First-principles data

* (101) surface of α-cristobalite SiO2 with 4.9 Q³ silanols per nm², reaction O-Zr(NMe2)3* + N2H4 → O-Zr(NMe2)2(NHNH2)* + HNMe2 (co-reactant's ligand exchange; following O-H* + Zr(NMe2)4 → O-Zr(NMe2)3* + HNMe2; the grafted Zr is bonded to one O and one OH of the surface), simulation cell of area 1.63 nm²: r²SCAN+rVV10 (remark: this method missed its lab check on barriers; a barrierless path may exist; other bonds change too; the starting surface has a lower form) activation barrier for the reverse reaction, starting from the adsorbed products 0.72 eV
* (0001) surface of β-Si3N4 terminated by NH2 (6.0 nm⁻²) and NH (6.0 nm⁻²), etch step (*N)SiF3 + SF4(g) → *N(SF3) + SiF4(g) (SF4 breaking the last Si-N back bond; once the site has reacted with 2 HF; the site also has a dative bond), in-plane cell area of 1.50 nm²: r²SCAN+rVV10 (remark: this method missed its lab check on barriers; a higher saddle may lie on the way; other bonds change too; the reference surface relaxed to a lower form; the saddle covers only a later part of the step; the saddle covers only part of the step) energy barrier for the reverse reaction, starting from an intermediate 1.17 eV